Computed values

According to a collision-limit estimate on r2SCAN-D4//PBE0-D3(BJ) with Lindemann falloff, the gas-phase reaction CH3CH(CH3)CHC(CH3)CH3 → CH3CHCHC(CH3)CH3 + CH3 (remark: not checked against measurements) has a log10 of an upper bound on the rate constant in s⁻¹ at 300 °C, in 100 Pa of N₂ of -4.0.
According to a collision-limit estimate on ωB97M(2)//PBE0-D3(BJ) with Lindemann falloff, the gas-phase reaction RhCl3 → RhCl2 + Cl (remark: not checked against measurements; a ground state's spin is unsure; the products need a change of spin) has a log10 of an upper bound on the rate constant in s⁻¹ at 300 °C, in 100 Pa of N₂ of -6.8.
At the a collision-limit estimate on ωB97M-V//PBE0-D3(BJ) with Lindemann falloff level, the gas-phase reaction WOCl3 → WOCl2 + Cl (remark: not checked against measurements; a ground state's spin is unsure) shows a log10 of an upper bound on the rate constant in s⁻¹ at 300 °C, in 100 Pa of N₂ of -16.7.
At the a collision-limit estimate on ωB97M(2)//PBE0-D3(BJ) with Lindemann falloff level, the gas-phase reaction Al(iPr-amd)I2 → Al(iPr-amd)I + I (iPr-amd: N,N'-diisopropylacetamidinate) (remark: not checked against measurements) shows a log10 of an upper bound on the rate constant in s⁻¹ at 300 °C, in 100 Pa of N₂ of -16.4.
According to a collision-limit estimate on PBE0-D3(BJ) with Lindemann falloff, the gas-phase reaction CH3CH(CH3)CH2CH(CH3)CH3 → CH3CH(CH3)CH2CHCH3 + CH3 (remark: not checked against measurements) has a log10 of an upper bound on the rate constant in s⁻¹ at 300 °C, in 100 Pa of N₂ of -11.9.
According to a collision-limit estimate on PBE0-D3(BJ) with Lindemann falloff, the gas-phase reaction RhH(PF3)4 → RhH(PF3)3 + PF3 (remark: not checked against measurements) has a log10 of an upper bound on the rate constant in s⁻¹ at 300 °C, in 100 Pa of N₂ of 6.5.
According to a collision-limit estimate on PBE0-D3(BJ) with Lindemann falloff, the gas-phase reaction AlBrCl2 → AlBrCl + Cl (remark: not checked against measurements) has a log10 of an upper bound on the rate constant in s⁻¹ at 300 °C, in 100 Pa of N₂ of -28.3.
At the transition-state theory on PBE0-D3(BJ) with Lindemann falloff level, the gas-phase reaction Sc(MeCp)3 → Sc(cyclo[C(CH2)CHCHCHCH])(MeCp) + MeCpH (MeCpH: 1-methylcyclopentadiene) (remark: the same calculation in ωB97M-V missed its lab check on main-group rates; the saddle lies below the separated products; a bond opens before this saddle, over an unknown barrier) shows a log10 of an upper bound on the rate constant in s⁻¹ at 300 °C, in 100 Pa of N₂ of -2.8.
According to a collision-limit estimate on r2SCAN-D4//PBE0-D3(BJ) with Lindemann falloff, the gas-phase reaction Al(dmap)Cl2 → Al(CH3NCH2CH(CH3)O)Cl2 + CH3 (dmap: 1-dimethylamino-2-propoxide) (remark: not checked against measurements) has a log10 of an upper bound on the rate constant in s⁻¹ at 300 °C, in 100 Pa of N₂ of -6.1.
According to transition-state theory on ωB97M-V with Lindemann falloff, the gas-phase reaction MoH2Cp2 → MoCp2 + H2 (remark: this method missed its lab check on main-group rates; spin-contaminated; a bond opens before this saddle, over an unknown barrier; the products need a change of spin) has a log10 of an upper bound on the rate constant in s⁻¹ at 300 °C, in 100 Pa of N₂ of 1.6.
According to a collision-limit estimate on ωB97M-V//PBE0-D3(BJ) with Lindemann falloff, the gas-phase reaction tmeda → 2 CH3N(CH2)CH3 (tmeda: tetramethylethylenediamine) (remark: not checked against measurements) has a log10 of an upper bound on the rate constant in s⁻¹ at 300 °C, in 100 Pa of N₂ of -5.9.
At the a collision-limit estimate on CCSD(T)//PBE0-D3(BJ) with Lindemann falloff level, the gas-phase reaction CH2CHCHCH2 → CH2CHCHCH + H (remark: not checked against measurements) shows a log10 of an upper bound on the rate constant in s⁻¹ at 300 °C, in 100 Pa of N₂ of -25.3.
At the a collision-limit estimate on PBE0-D3(BJ) with Lindemann falloff level, the gas-phase reaction SiI3CH2CHCH2 → SiI2CH2CHCH2 + I (remark: not checked against measurements) shows a log10 of an upper bound on the rate constant in s⁻¹ at 300 °C, in 100 Pa of N₂ of -9.0.
According to a collision-limit estimate on ωB97M(2)//PBE0-D3(BJ) with Lindemann falloff, the gas-phase reaction MoCl5 → MoCl4 + Cl (remark: not checked against measurements) has a log10 of an upper bound on the rate constant in s⁻¹ at 300 °C, in 100 Pa of N₂ of -1.0.
According to transition-state theory on PBE0-D3(BJ)//ωB97M-V with Lindemann falloff, the gas-phase reaction Ru(CH2CHCH2)2(cod) → RuH(CH2CHCH2)(cod) + CH2CCH2 (cod: 1,5-cyclooctadiene) (remark: the same calculation in ωB97M-V missed its lab check on main-group rates; the saddle lies below the separated products; a bond opens before this saddle, over an unknown barrier) has a log10 of an upper bound on the rate constant in s⁻¹ at 300 °C, in 100 Pa of N₂ of -0.2.
According to a collision-limit estimate on PBE0-D3(BJ) with Lindemann falloff, the gas-phase reaction Ru(Me-amd)2(CO)2 → Ru(Me-amd)(CO)2 + Me-amd (Me-amd: N,N'-dimethylacetamidinate) (remark: not checked against measurements) has a log10 of an upper bound on the rate constant in s⁻¹ at 300 °C, in 100 Pa of N₂ of -4.6.